formula; space group; functional; formation energy referenced to the C2/c phases of Zn₂WO₄ and Hg₂WO₄ [meV per atom]; direction-averaged hole mass mh (harmonic mean) [m_e]
ZnHgWO4; Cc; LDA; -98.45; 0.498